At the RPBE level, W(110) with Au in a quarter of its top layer (remark: the added element's arrangement is assumed) shows a work function of 4.80 eV.
At the DD-RSH-CAM level, interstitial Ag in GeSi3 in P-4m2 (an ordered alloy) (remark: a lower state may be missing; this method missed its lab check) shows a highest stable charge of 1 e and a lowest stable charge of 0.00 e.
According to transition-state theory with Eckart tunneling on r²SCAN-D4//ωB97X-D3(BJ), the gas-phase oxidative addition Ru(acac)2(CO) + HCl → RuH(acac)2Cl(CO) (acac: acetylacetonate) (remark: the same calculation in ωB97M-V missed its lab check on rates; may be far slower at low pressure) has a log10 of the rate constant in cm³ molecule⁻¹ s⁻¹ (100 °C, high-pressure limit) of -16.8, a log10 of the rate constant in cm³ molecule⁻¹ s⁻¹ (200 °C, high-pressure limit) of -16.1, a log10 of the rate constant in cm³ molecule⁻¹ s⁻¹ (300 °C, high-pressure limit) of -15.6 and a log10 of the rate constant in cm³ molecule⁻¹ s⁻¹ (400 °C, high-pressure limit) of -15.2.
At the harmonic transition-state theory on rev-vdW-DF2 level, the surface reaction IrF6(ads) + Zn(ads) → IrF5(ads) + ZnF(ads) on Ir(111) (remark: this method missed its lab check on barriers) shows a log10 of the forward rate constant in s⁻¹ (200 °C, per site at unit coverages) of 12.1, a log10 of the forward rate constant in s⁻¹ (300 °C, per site at unit coverages) of 12.1, a log10 of the forward rate constant in s⁻¹ (400 °C, per site at unit coverages) of 12.1 and a log10 of the backward rate constant in s⁻¹ (300 °C, per site at unit coverages) of -2.1.
According to rev-vdW-DF2, solid Ti(C5H5)2(OMe)Cl (molecular crystal, space group 61 (Pbca), unit cell of 8 formula units) (remark: this method missed its lab check on differences between like compounds; this functional's sublimation energies depend on the pseudopotentials) has a static sublimation energy (no vibrations) of 115.4 kJ/mol, a sublimation enthalpy at 298 K (estimated as the static energy minus 2RT) of 110.5 kJ/mol, an energy to separate the crystal into unrelaxed molecules of 121.6 kJ/mol and an energy change of a free molecule on relaxing from its shape in the crystal of -6.2 kJ/mol.
According to ωB97M-V//ωB97X-D3(BJ), bond scission in a free Nb(NH2)2 molecule to form Nb(NH2) and NH2 (remark: not checked against measurements) has a bond dissociation energy at 0 K of 4.01 eV.
According to ωB97M-V/C-PCM//B3LYP-D4, the aqueous cleavage of the Ge-H bond of GeH(GeH3)F-H (a cluster model of germanium) by OH⁻ (3 further explicit waters, etchant at 1 mol/L, associative path) (remark: this method missed its lab check; no saddle was found, so a constrained structure stands in for it; in ωB97M-V/SMD it lies below a neighboring minimum, so is no barrier from that side) has a Gibbs energy of the first transition state relative to the separated reactants (Ge-O forms, 25 °C) of 33.8 kJ/mol.
According to DD-r²SCAN, the complex formed by substitutional F on the O site and F at an interstitial site (F_O–F_i) in bixbyite indium oxide in Ia-3 (charge-state-specific ground-state geometry) (remark: the supercell may bias an open shell's anisotropy; not checked against measurements) has a slope of the formation energy with tensile biaxial strain in the (001) plane (charge +1, Fermi level at the valence band top, minimum over orientations) of -126 meV/%, a slope of the formation energy with tensile biaxial strain in the (001) plane (charge +1, Fermi level at the valence band top, maximum over orientations) of -82 meV/%, a slope of the formation energy with tensile strain under uniaxial stress along [110] (charge +1, Fermi level at the valence band top, minimum over orientations) of -86 meV/% and a slope of the formation energy with tensile strain under uniaxial stress along [110] (charge +1, Fermi level at the valence band top, maximum over orientations) of -1 meV/%.